Task: estimate the DFT-r2SCAN result for BaF2 (space group Fm-3m, #225) (C1 fluorite lattice, fully relaxed shear along [110] on the (001) plane).
Answer: length of the most stretched F–F bond at 0% shear strain 3.097 Å, length of the most stretched F–F bond at 1.4% shear strain 3.098 Å, length of the most stretched F–F bond at 3.5% shear strain 3.103 Å, length of the most stretched F–F bond at 7% shear strain 3.124 Å, length of the most stretched F–F bond at 10.5% shear strain 3.159 Å and length of the most stretched F–F bond at 14% shear strain 3.206 Å